First-principles data

Q: What does r2SCAN on HSE06 geometries give for the complex formed by substitutional magnesium on the silicon site and substitutional titanium on the silicon site in 4H-silicon carbide (4H polytype, charge -1, spin 1/2, on the quasi-cubic site of Si and the quasi-cubic site of Si, about C1 symmetry, nucleus: Si with 4 C at 1.85 to 1.88 Å, 1.85 Å from the atom with the most spin)?
A: The spin density integrated over the atom's Voronoi cell is 0.000 electrons.

Q: What does transition-state theory on r2SCAN+rVV10 give for the reaction Ta-N + CH3OH → Ta-OCH3 + H-N of one molecule with one Ta-N bond in Ta3N5 glass (one bond selected for low ETS, r = 1.98 Å, CN(attacked Ta) = 5 N, CN(leaving N) = 3 Ta, θ(Ta–N–Ta) = 95° and 159° relative to the bond) (remark: not checked against measurements; a learned potential made the glass; other bonds change too; the search is unsure in glasses with a metal; the attacked bond doesn't fully break; no tunnelling or back reaction)?
A: The base-10 logarithm of the per-bond reaction rate in s⁻¹ under equilibrium with the gas phase (p = 1 bar, T = 400 °C) is -5.0 and the base-10 logarithm of the per-bond reaction rate in s⁻¹ under equilibrium with the gas phase (p = 1 bar, T = 900 °C) is -1.4.

Q: What does HSE06 on r2SCAN+rVV10 geometries give for polar orthorhombic (Pca21) Hf0.5Zr0.5O2 with Y on 12.5% of the cation sites and compensating vacancies on 3.12% of the O sites (clamped to the polar phase's (001) plane at -2% biaxial strain, in its own lowest orientation, one quasi-random Hf14Zr14Y4O62 cell) (remark: not checked against measurements)?
A: The energy relative to the polar o-phase (Pca2_1) film is -26.8 meV per formula unit.

Task: estimate the optB88-vdW//rev-vdW-DF2 result for CH2NH2 on the (001) face of Al/Cu-terminated η2-CuAl in the b < c < a setting (remark: the same calculation in rev-vdW-DF2 missed its lab check).
Answer: formation energy taking CH4(g), NH3(g) and H2(g) as reference states -0.29 eV

Q: What does PBEsol ΔSCF on r2SCAN geometries give for Cl on O's site next to interstitial H in Cu2O in Pn-3m (charge 0, atom: Cl with 5 Cu at 2.19 to 2.77 Å, part of the defect) (remark: such values missed their lab check, which had only other elements)?
A: The Cl 2p core-level binding energy shift relative to substitutional Cl on the O site in charge state +1 is -3.12 eV.

Task: estimate the PBEsol ΔSCF on r2SCAN+rVV10 geometries result for an F atom (in F6Mo; bonded to Mo, and to Ga of the surface; accepting an H bond from O; one of 2 alike) of reacted MoF6 (split into F5MoO (with O from the slab, on Ga) and F (on Ga)) on β-phase Ga2O3 (010) facet with a hydroxyl layer of 5.8 terminally bound and 5.8 bridge-bonded OH per nm² (0.73 nm⁻² coverage) (remark: not checked against measurements; other products may be lower).
Answer: F 1s XPS chemical shift referenced to the F atom bonded to Mo in the free MoF6 molecule -3.44 eV

Q: What does ωB97M-V/C-PCM//B3LYP-D4 give for hydrolysis of the Si–N bond in the silicon nitride cluster model Si(NH2)3-NH2 by water in aqueous solution (in neat water with 2 additional explicit waters, associative route) (remark: this method missed its lab check)?
A: The complexation free energy at 25 °C (reactant complex minus separated reactants) is 22.2 kJ/mol, the G(TS1) − G(separated reactants) for Si–O formation at 25 °C is 82.2 kJ/mol, the free energy of the adduct intermediate relative to the isolated reactants at 25 °C is 5.9 kJ/mol, the relative free energy of TS2 at 25 °C (Si-N cleavage, separated reactants taken as zero) is 4.3 kJ/mol and the Gibbs free energy of the product complex relative to the separated reactants at 25 °C is -28.3 kJ/mol.

Task: estimate the rev-vdW-DF2//r2SCAN+rVV10 result for the reaction Al(SCH3)3* → Al vacancy + Al(SCH3)3(g) at a top Al atom (originally bonded to 3 O and 3 F) on fluorinated α-Al2O3(0001), with 15.3 F per nm² (1.37 nm² cell) (remark: not checked against measurements).
Answer: energy required for desorption of the etch product 1.12 eV

Q: What does RPBE//r2SCAN+rVV10 give for the removal of one surface atom as HfF4(g) on fluorinated monoclinic HfO2 (001) slab, 7.6 bridging F per nm², 2.8 O per nm² replaced by 2 F each (surface area of 1.05 nm² per cell) (remark: not checked against measurements; a rebuilt layer, which a real surface needn't reach; an upper bound; the starting surface has a lower form)?
A: The minimum removal energy over the sites sampled, any ligands coming from the surface is 2.08 eV.

Task: estimate the rev-vdW-DF2 result for the band of the Si-O stretch of OH bonded to Si (mixed with the bend of OH bonded to Si; motion of the slab's own bonds; 8 modes per cell) at the reacting site after the step O-MoOCl3* + H2O → O-MoOCl2(OH)* + HCl (earlier: MoOCl4 binds at O-H and loses Cl as HCl) on hydroxylated α-cristobalite SiO2(101) (single silanols, 4.9 OH/nm²) (in-plane cell area of 1.6 nm²) (remark: such values missed their lab check in r2SCAN+rVV10; the product may have lower forms).
Answer: intensity-weighted mean harmonic frequency 883 cm^-1

Task: estimate the r2SCAN+rVV10 result for a C atom (bonded to H and 2 C; one of 3 alike) of intact adsorbed MgCp2 on bare, unpassivated (100) TiN (0.86 nm⁻² coverage) (remark: partly dissociated, with a bond stretched by over 18%).
Answer: internuclear distance of the carbon-hydrogen bond 1.08 Å, minimum bond distance r_min(C–C) 1.40 Å, longest C–C bond 1.42 Å and vertical position with respect to the top non-H surface atom prior to adsorption 2.7 Å

Q: What does r2SCAN+rVV10 give for an AgLaP2Se6 monolayer isostructural with monolayer CuInP2S6 (uniform polarization reversal at fixed lattice, starting with the dipole pointing down, s is the path length over all atoms) (remark: not checked against measurements)?
A: The electrostatic potential discontinuity Δφ(s = 0.25 Å), upper vacuum minus lower is -0.15 V, the electrostatic potential discontinuity Δφ(s = 0.51 Å), upper vacuum minus lower is -0.10 V, the electrostatic potential discontinuity Δφ(s = 0.76 Å), upper vacuum minus lower is -0.06 V, the electrostatic potential discontinuity Δφ(s = 0.99 Å), upper vacuum minus lower is -0.03 V and the electrostatic potential discontinuity Δφ(s = 1.26 Å), upper vacuum minus lower is 0.00 V.

Q: What does DFT-r2SCAN give for In segregated at the Σ3 (112)[1-10] symmetric tilt grain boundary in fcc Rh (solute coverage of one atom per 0.71 nm²) (remark: not checked against measurements)?
A: The E_seg^FS (substitutional site in bulk Rh → most stable site on either fracture surface, negative = bound) is -1.57 eV.

Task: estimate the rev-vdW-DF2 result for CH4 on clean ZrN(100) (molecular adsorbate, areal density 0.73 nm⁻²) (remark: the same calculation in r2SCAN+rVV10 missed its lab check; the program warned about an electronic state).
Answer: adsorbate binding energy Eb (more negative = stronger binding) -0.22 eV

Task: estimate the TASK on r2SCAN geometries result for InN:Si (P6₃mc) with [Si] = 8.9×10²⁰ cm⁻³ (2.78% of In sites) (periodic charge-neutral doping, pristine r2SCAN lattice constants, SOC not included) (remark: the same calculation in HSE06 missed its lab check).
Answer: rigid-band blue shift of the absorption edge of the undoped host at the same electron density 1.693 eV, Drude effective mass of the dopant-free host with as many conduction electrons, modelled with rigid bands 0.390 m_e and unscreened plasmon energy of the undoped host at matched electron density in the rigid-band approximation (RBA) 1.77 eV

Q: What does DFT-r2SCAN give for (Al,Ta)-codoped HfO2 in the non-polar Pbcn phase, with Al on 6.25% and Ta on 6.25% of cation sites (epitaxial constraint: polar phase (001), biaxial strain -2%, orientation of lowest energy for this phase, 1 SQS, Hf28Al2Ta2O64) (remark: not checked against measurements)?
A: The energy relative to the polar o-phase (Pca2_1) film is -48.2 meV per formula unit.

Q: What does ωB97M(2) with measured sublimation enthalpies and rev-vdW-DF2's formation energy of the solid give for the reaction of 5 TiI4(g) with 32 SiHCl3(g) to give Ti5Si3(s), 9 SiCl4(g), 20 SiCl3I(g) and 16 H2(g) (remark: the same calculation in ωB97M-V missed its lab check)?
A: The ΔHr at 298 K is 3.03 eV.

Q: What does ωB97M-V/SMD//B3LYP-D4 with 12 explicit outer waters give for the aqueous-phase complex formation equilibrium [Ce(H2O)8]³⁺ + CHO2⁻ ⇄ [Ce(CHO2)(H2O)7]²⁺ + H2O (ligand, in any protonation state: formate) (remark: this method missed its lab check; the method's mean absolute error on like measurements is 2.5 log units)?
A: The log10 of the stability constant at 25 °C is 2.3 and the standard-state reaction Gibbs free energy (25 °C) is -13.2 kJ/mol.

Q: What does ωB97X-D3(BJ) give for the gas-phase ligand exchange SiHCl2CH2CH3 + Zn(C2H5)2 → SiCl2(CH2CH3)2 + ZnH(C2H5)?
A: The r(Si–H) of the reacting bond in the first reactant is 1.48 Å, the first-reactant Mayer bond order for the Si–H bond that undergoes reaction is 0.95, the Hirshfeld charge q_Si in reactant 1 is 0.36 e, the reacting Zn-C bond distance in reactant 2 is 1.96 Å, the Mayer bond order (MBO) of the reactive Zn–C bond in the second reactant is 0.97 and the Hirshfeld charge of the zinc atom in the second reactant is 0.48 e.

Q: What does HSE06 on r2SCAN geometries give for a Ga atom (bonded to 4 O; 3.93 Å from the defect) at an O vacancy (charge 0; the missing O was bonded to 2 In and 1 Ga; nearest metals Ga at 1.4 Å, In at 2.0 Å, In at 2.0 Å, Ga at 3.1 Å and Zn at 3.1 Å) in a-InGaZnO4 (low density, 4.75 g/cc) (remark: such values missed their lab check; a learned potential made the glass)?
A: The C_Q(⁷¹Ga) is 13.3 MHz.

Task: estimate the transition-state theory on rev-vdW-DF2//r2SCAN+rVV10 result for the ligand transfer F* + B(CH3)3 → CH3* + BF(CH3)2, which hands CH3 to a top Al atom (originally bonded to 4 F and 2 O) on glassy AlOF (surface area of 1.39 nm² per cell) (remark: r2SCAN+rVV10 missed its lab check on barriers; one site of one small amorphous model; the starting site has a lower form).
Answer: log10 of the rate constant (s⁻¹) from the adsorbed state at 150 °C -5.0, log10 of the rate constant (s⁻¹) from the adsorbed state at 250 °C -1.8 and log10 of the rate constant (s⁻¹) from the adsorbed state at 350 °C 0.5

Task: estimate the PW6B95-D3(BJ)//ωB97X-D3(BJ) result for the gas-phase ligand exchange Sb(N(CH3)2)3 + BH3 → SbH(N(CH3)2)2 + BH2N(CH3)2 (remark: not checked against measurements).
Answer: ΔH‡(298 K) relative to separated reactants on the singlet surface -112.1 kJ/mol

Task: estimate the DFT-HSE06 result for Be on Al's site next to S on N's site in wurtzite AlN in P63mc (charge +1, spin 1/2, about Cs symmetry, nucleus: Al with 4 N at 1.87 to 1.90 Å, 1.9 Å from the atom with the most spin, mean of 2 alike).
Answer: ²⁷Al nuclear quadrupole coupling constant (NQCC) 4.92 MHz, asymmetry of the EFG tensor 0.33, spin density integrated over the atom's Voronoi cell -0.001 electrons, local s-channel spin population (PAW-sphere projection) -0.003 electrons, p-orbital spin population in the atom's PAW sphere -0.005 electrons and atomic d spin population ρd (PAW sphere) 0.004 electrons

Task: estimate the r2SCAN ΔSCF on r2SCAN+rVV10 geometries result for a Br atom (bonded to 2 Zr of the surface) of reacted SiBr4 (split into Br3Si (on O and Zr) and Br (on Zr)) on bare monoclinic ZrO2(-111) (coverage 0.75 per nm²) (remark: not checked against measurements; other products may be lower).
Answer: Br 3d5/2 XPS chemical shift referenced to the Br atom bonded to Si in the free SiBr4 molecule -3.15 eV, initial-state contribution to the bromine 3d5/2 chemical shift from bromine bonded to silicon in SiBr4 vapour -1.70 eV and core-hole screening part of the Br 3d5/2 CLS relative to Br bonded to Si in an isolated SiBr4 molecule -1.45 eV

Task: estimate the DD-r2SCAN result for substitutional hafnium on the germanium site in hexagonal germanium dioxide (net magnetization 1 μB (q = +1), 0 μB (q = 0)) (remark: such values missed their lab check).
Answer: emission linewidth at 0 K for electron capture by the +1 charge state 0.60 eV

Task: estimate the LC-ωPBE-D3(BJ)/SMD//B3LYP-D4 result for the aqueous-phase reaction of F⁻/NH4⁺ with the low-k OSG model cluster Si(CH3)2(OH)–OSi(OH)3 that breaks the Si–O bond (associative reaction path, 1 M etchant as a preformed complex, 3 added explicit waters) (remark: this method missed its lab check; the change with temperature is unreliable).
Answer: per-bond log10 TST rate (rate in s⁻¹) for 1 M preassociated etchant at T = 80 °C -0.3

Task: estimate the r2SCAN molecular dynamics result for the recoil ejection of S from the surface of initially bare Cu(111), then modified (added S: 4.6 per nm²) (kick along the outward normal to the S atom, which has 3 S-Cu bonds to the surface and is outermost, 0.66 nm² cell at 0 K, one trajectory after a recoil of 4.938 eV).
Answer: strongest attractive force pulling the sulfur atom back towards the surface 3.59 eV/Å, upward displacement of the S atom at maximum force 0.69 Å, polar emission angle as the S comes clear of the surface 2 deg, lateral KE of the ejected S as it comes clear 0.00 eV, slab kinetic energy at the moment of S escape 0.12 eV and largest displacement of any substrate atom when the sulfur atom breaks free of the surface 0.15 Å

Task: estimate the BEEF-vdW on rescaled rev-vdW-DF2 geometries result for a single Hf-for-Si substitution 5.4 Å under the terminating Sc plane of ScSi(010) (lattice parameters c < a < b) (remark: the same calculation in rev-vdW-DF2 missed its lab check on pure metals; run without spin, though it may be magnetic).
Answer: formation energy of substitutional Hf on the Si site (referenced to the elemental solids) 3.74 eV

Q: What does DFT-PBEsol give for the band of the Si-H stretch of SiH bonded to three Si (one mode per cell) at the reacting site after the step H2O(g) → OH* + H* (at the two atoms of one dimer (bare Si and bare Ge)) on otherwise H-terminated Si(001)-2×1 (in-plane cell area of 2.4 nm²) (remark: not checked against measurements; the product may have lower forms; rough, from few k-points)?
A: The infrared intensity per cell, sum of the two in-plane polarizations is 34 km/mol.

Q: What does r2SCAN+rVV10 give for the reaction SiH2Cl* → SiH2* + Cl* (decomposition of an adsorbed fragment; the group's Cl moves to a surface Si atom that is three or more bonds from its site, and its Si atom bonds to a surface Si atom that is two bonds from its site) at the two atoms of one dimer (Si-SiH2Cl and Si-Cl) on otherwise clean pseudomorphic Si0.5Ge0.5(001)-2×1 on Si (−2.0% in-plane strain) (A = 2.36 nm² per surface cell) (remark: a state with two lone dangling bonds may have a lower, spin-polarized form; one random arrangement of the alloy; the reference surface relaxed to a lower form)?
A: The length of the newly formed Cl-Si bond in the product is 2.08 Å and the formed Si-Si bond length in the final state (FS) is 2.39 Å.

Task: estimate the rev-vdW-DF2 result for the reaction iPr-amd* → CH3CH(CH3)NC(CH3)NC(CH3)CH3* + H* on Al-terminated NiAl(100) (iPr-amd: N,N'-diisopropylacetamidinate) (remark: not checked against measurements).
Answer: reaction energy at infinite separation of the adsorbed species -0.14 eV

Task: estimate the ωB97M-V//r2SCAN+rVV10 result for the ligand transfer F* + BCl3 → Cl* + BFCl2, which hands Cl to a top Hf atom (originally bonded to 6 F; already with 2 Cl in place of as many F) on HfF4(100) (1.52 nm² cell) (remark: r2SCAN+rVV10 missed its lab check on barriers; other bonds change too).
Answer: energy barrier from the adsorbed state 0.49 eV, energy of the transition state relative to the isolated reactants 0.16 eV, barrier for the reverse step, starting from the adsorbed products 0.78 eV and overall activation energy with desorption included, taken as the largest climb from any state to a later one 0.71 eV